Bi2(SeO3)2(SeO4) (C2/c), (110) slab, O-terminated, with a half-occupied layer of O and Se beneath, from the bulk band edges by HSE06 → ionization energy 7.9 eV
Ca3Si2As4 (P21/c), (10-1) slab, Si-terminated, with SiAs beneath, from the bulk band edges by r2SCAN → E_vac − E_CBM 3.2 eV
Y2O3, Na migration by the interstitial mechanism, bixbyite, charge +1 by CCSD(T) embedded in RPA+ (remark: this method missed its lab check) → 3D migration barrier 1.12 eV
PdSn (Pnma), (101) slab, Sn-terminated, with Pd2Sn beneath by r2SCAN → tensile surface stress τ averaged over in-plane directions 1.7 N/m
wolframite-type magnesium wolframate, (110) slab, terminated by 2 O, with MgW beneath, from the bulk band edges by r2SCAN → ionization energy 7.7 eV
BaSr2AlO4F (I4/mcm), Mg on Al's site by r2SCAN with HSE06 band edges (remark: further charges may be stable) → zero-phonon line for electron capture in charge state 0 4.77 eV, relaxation energy E_rel (electron capture, initial charge 0) 1.26 eV, average phonon energy ⟨ħω⟩ for electron trapping at a defect of charge 0 52 meV, lower limit on the Huang–Rhys factor for electron capture by a center of charge 0 24.4, classical electron capture barrier ΔEb (initial charge 0) 2.43 eV, emission peak energy for radiative electron capture in charge state 0 3.51 eV
Ag2Al2TeS3 (C2), H_i by r2SCAN with HSE06 band edges → transition level (+1/−1) above Ev 1.58 eV, transition level (+1/−1) below Ec 1.02 eV
monoclinic zirconium oxide, Sb_i diffusion, singly negative by HSE06 → (1 0 0) in-plane migration barrier 1.71 eV
Al2(CN2)3 (R-3c), Ti_Al by r2SCAN with HSE06 band edges → zero-phonon transition energy for hole capture by the q = 0 defect 2.27 eV, Franck–Condon shift for hole capture at charge 0 0.64 eV, average phonon energy for hole capture in charge state 0 110 meV, Huang–Rhys factor (lower bound) for hole capture in the 0 charge state 5.8, classical barrier for nonradiative hole capture in charge state 0 1.04 eV, emission peak energy for radiative hole capture in charge state 0 1.63 eV
CsBa2Cr2F11 (I4/mmm), (101) slab, terminated by a half-occupied layer of Cs, with 2 F beneath, from the bulk band edges by r2SCAN+U → ionization energy 5.7 eV
NaAgF4 (I4/mcm), (100) slab, terminated by 2 F, with NaAg beneath by r2SCAN → perpendicular relaxation of the outermost fluorine atoms away from the slab's central plane -0.06 Å
B2 VMn, (110) slab, VMn-terminated, with VMn beneath by r2SCAN → surface energy 2.2 J/m²